Calculated properties

With r²SCAN, we obtain for tetragonal VMn₂CoIr₂Ga₂ in P-4m2 a resistivity times mean free path along worst axis of 22.1 ×10⁻¹⁶ Ω m² and a spin polarisation of current of 37 %.
Calculations on tetragonal Y₂FeRuSi₂ in P-4m2 with r²SCAN yield a resistivity times mean free path along worst axis of 35.5 ×10⁻¹⁶ Ω m² and a spin polarisation of current of 26 %.
With r²SCAN, we obtain for tetragonal Pt₂NiAl in I4/mmm a resistivity times mean free path along worst axis of 11.6 ×10⁻¹⁶ Ω m² and a spin polarisation of current of 50 %.
With r2SCAN+rVV10, we obtain for monoclinic La₄GaTeS₂ in P2/m a resistivity times mean free path along worst axis of 37.7 ×10⁻¹⁶ Ω m².